First-principles data

compound & space group & functional & net magnetization [Bohr magnetons per atom] \\
\hline
CrWN2 & Amm2 & r²SCAN & 0.00 \\
Rb2NaFeO3 & Cmme & r2SCAN+U & 0.00 \\